Calculated properties

- amorphous indium-gallium oxide (1:1 In:Ga), In atom (bonded to 4 O; 3.10 Å from the defect) at an O vacancy holding two H (charge 0; as two H on metals; the missing O was bonded to 2 In and 1 Ga; nearest metals Ga at 1.9 Å, In at 2.1 Å, In at 2.2 Å, Ga at 3.6 Å and In at 3.7 Å): LAK on r2SCAN geometries (remark: such values missed their lab check, which had only other elements; a learned potential made the glass) C_Q(¹¹⁵In) -332 MHz
- reaction Co(CH2CHCH2)(CO)3(g) + 2/3 Si3H8(g) → CoSi2(s) + CH3CHCH2(g) + 3 CO(g) + 13/6 H2(g): r2SCAN+rVV10//rev-vdW-DF2 (remark: this method missed its lab check, putting depositions too far uphill) reaction energy (electronic) 0.21 eV, reaction free energy ΔG(T = 200 °C, p_i = 1 bar for each gas) -2.65 eV, reaction free energy ΔG(T = 300 °C, p_i = 1 bar for each gas) -3.20 eV, reaction free energy ΔG(T = 400 °C, p_i = 1 bar for each gas) -3.74 eV
- dried amorphous SiO2, with strained, exposed Si and 1.4 free OH per nm², GeCl4 adsorbed, 1.45 nm² cell: r2SCAN+rVV10 (remark: one patch of a glass that a learned potential made; the slab has a lower form) change in the cell's dipole moment on adsorption (positive if its positive end points outward) 0.05 e Å, ZPE correction to the adsorption energy 0.02 eV, ΔS_ads (harmonic, 250 °C, 1 bar) -153 J/(mol K)
- Ta-for-Si substitution at the (011) twin interface in TiSi2 with the C54 structure, one solute atom per 1.13 nm², with a the shortest axis and c the longest: r2SCAN meta-GGA (remark: not checked against measurements) minimum segregation energy over all sites, relative to a substitutional site in bulk TiSi2 (negative if bound) -0.11 eV